{"formula": "KY(BH4)4", "sg": "Cmcm", "xc": "DFT (r2SCAN)", "nearest neighbours (B–H) [Å]": 1.20, "nearest neighbours (Y–H) [Å]": 2.29, "nearest neighbours (K–H) [Å]": 2.66}